First-principles data

We ran PET-OMat-S (machine-learned potential) on Zr₂IrPd₃Si₄ (P-4m2, no. 115) and found that its K_0 is 167 GPa.

When ordered La₄BiTe₂Se₀.₅S₀.₅ (C2/m, no. 12) is calculated with PET-OMat-S (machine-learned potential), the K_0 is 55 GPa.

We ran DFT-HSE06 on ordered Sn₀.₅Si₀.₅O₂ (Cmmm, no. 65) and found that its K_0 is 264 GPa.

We ran PET-OMat-S (machine-learned potential) on Ni₃Ir₂Co₅ (P3m1, no. 156) and found that its K_0 is 210 GPa.

When Mg₃NbAu₄ (P4/mmm, no. 123) is calculated with DFT-HSE06, the K_0 is 106 GPa.

We ran MACE-MPA-0 (machine-learned potential) on Hf₂TaVGe₂ (Immm, no. 71) and found that its K_0 is 167 GPa.

We ran SevenNet-0 (machine-learned potential) on Hf2CBi (P63/mmc) and found that its K_0 is 119 GPa.

We ran DFT-PBEsol on Li₅CuO₂Te (P4/mmm, no. 123) and found that its K_0 is 48 GPa.

We ran DFT-PBEsol on In3Al2P4As (Imm2) and found that its K_0 is 72 GPa.

When SrMnAlIn2 (P4/mmm) is calculated with PET-OMat-S (machine-learned potential) (remark: not the ground state), the K_0 is 53 GPa.

We ran PET-OMat-S (machine-learned potential) on CoNi₂Pd₂Cu₃ (P4mm, no. 99) and found that its K_0 is 163 GPa.

When Mn₂CdGa (P4/mmm, no. 123) is calculated with SevenNet-l3i5 (machine-learned potential), the K_0 is 80 GPa.